Calculated properties

Cu3Al (Pmmn, orthorhombic), geometry optimized at the r²SCAN level, axis convention a < c < b; DFT (PBEsol); ballistic conductance per area (across the (111) plane): 0.995 ×10¹⁵ S/m²
gaseous AlH2(NEtMe2)⁻, singlet, anion of: (ethyldimethylamine)dihydridoaluminium; ωB97X-D3(BJ); zero-point energy: 4.406 eV
CH2CCHCH* + O* → CHCHCCH* + OH* on Ru(10-15); r2SCAN+rVV10//rev-vdW-DF2 (remark: not checked against measurements); reaction energy (each species adsorbed separately): 0.08 eV
bare Cu(111) substrate, ordered monolayer of the amine C6H7N (R-NH2 → RNH2*, R = phenyl), surface density 4.55 molecules per nm², 2 in each cell; r2SCAN+rVV10 on rev-vdW-DF2 geometries (remark: this kind of calculation missed its lab check; such changes were mostly too negative; not every molecule is bonded to the surface); change in work function on coating: -1.47 eV
gas-phase ion-pair formation e⁻ + WCpH → WCp⁺ + H⁻ + e⁻; PBE0-D3(BJ)//ωB97X-D3(BJ) (remark: not checked against measurements; a ground state's spin is unsure); thermochemical threshold energy at 0 K: 9.07 eV
gas-phase reaction [GaH2(OEt)]2 → 2 GaH2(OEt); a collision-limit estimate on CCSD(T)//PBE0-D3(BJ) (remark: not checked against measurements); log10 of an upper bound on the high-pressure rate constant in s⁻¹ (200 °C): -1.6; log10 of an upper bound on the high-pressure rate constant in s⁻¹ (300 °C): 2.2; log10 of an upper bound on the high-pressure rate constant in s⁻¹ (400 °C): 4.8
α-quartz SiO2 (P3221), Cr on Si's site, charge -2, spin 2, about C2 symmetry, nucleus: Si with 4 O at 1.56 to 1.65 Å, 3.11 Å from the atom with the most spin, mean of 2 alike; r2SCAN on HSE06 geometries; net spin on the atom (in its Voronoi cell): 0.006 electrons
Ni2Si (Pnma, orthorhombic), missing Si atom (v_Si); PBEsol + transition-state theory with r2SCAN vibrations (remark: the same calculation in r2SCAN missed its lab check on diffusion in compounds; a lower path may exist); log10 of the defect's own diffusion coefficient in cm²/s at 300 °C (along c): -21.1
Co(0001) with an adatom, reaction Co* + CH3COOH(g) → Co(CH3COO)* + 0.5 H2(g) at the added Co atom (originally bonded to 3 Co), 1.31 nm² cell; RPBE//r2SCAN+rVV10 (remark: not checked against measurements); reaction energy of the ligand's uptake: -0.54 eV
Al(acac)(CH3) adsorbed on Al-terminated θ-CuAl2(001), acac: acetylacetonate; rev-vdW-DF2; work function change on adsorption (one adsorbate per 1.46 nm²): -0.34 eV; highest harmonic wavenumber of the adsorbate: 3058 cm-1
free-standing (01-12)-cut membrane of corundum-structured Al2O3 (R-3c) comprising 6 cationic layers, pristine surface, indexed using lattice parameters 4.8, 4.8 and 13.0 Å; r2SCAN+rVV10 (remark: the same calculation in HSE06 missed its lab check; the k-mesh can miss a band edge); ionisation energy (from the bulk band edge, mean of both faces): 7.24 eV
gas-phase ligand-exchange reaction RhCl(PF3)2 + Al(CH3)3 → Rh(CH3)(PF3)2 + Al(CH3)2Cl; transition-state theory with Eckart tunneling on r2SCAN-D4//ωB97X-D3(BJ) (remark: not checked against measurements; in ωB97M-V at 300 °C it's limited by collisions, so only an upper bound; overstated, as the saddle lies below the reactants; the pair may be trapped as a complex); log10 of the rate constant in cm³ molecule⁻¹ s⁻¹ (100 °C, high-pressure limit): -9.5; log10 of the rate constant in cm³ molecule⁻¹ s⁻¹ (200 °C, high-pressure limit): -9.5; log10 of the rate constant in cm³ molecule⁻¹ s⁻¹ (300 °C, high-pressure limit): -9.4; log10 of the rate constant in cm³ molecule⁻¹ s⁻¹ (400 °C, high-pressure limit): -9.4